{"compound": "Si(100)-(2×1), with one H on each dimer atom, then modified (added HF: 3.4 per nm²)", "system": "recoil ejection of SiF3 from the surface, kick along the outward normal to the group SiF3 as a whole, which has 1 Si-Si bond to the surface and whose Si lies 1.08 Å below the highest atom, 1.18 nm² cell at 0 K, one trajectory after a recoil of 4.776 eV", "method": "r2SCAN molecular dynamics", "maximum retarding force on the recoiling SiF3 fragment [eV/Å]": 2.31, "SiF3 height relative to its initial position at maximum force [Å]": 0.86, "polar ejection angle θ of SiF3 at the moment of escape [deg]": 21, "lateral kinetic energy of SiF3 as it clears the surface [eV]": 0.02, "internal kinetic energy E_kin,int of SiF3 on clearing the surface [eV]": 0.12, "slab kinetic energy as SiF3 clears the surface [eV]": 0.67}